First-principles data

We ran transition-state theory on r2SCAN+rVV10 with PBEsol's prefactor on a single Ru adatom at an A step (with a square microfacet), with Mn in every third site of its edge, of Ru(0001) (remark: this method missed its lab check on barriers; the program warned about an electronic state; the added element's arrangement is assumed; the prefactor is assumed, and may be tenfold off) and found that its Γ$_{ex}$ per path for step descent at 25 °C is 170000 s⁻¹, its Γ$_{ex}$ per path for step descent at 100 °C is 5e+06 s⁻¹, its Γ$_{ex}$ per path for step descent at 250 °C is 2.3e+08 s⁻¹ and its Γ$_{ex}$ per path for step descent at 400 °C is 2e+09 s⁻¹.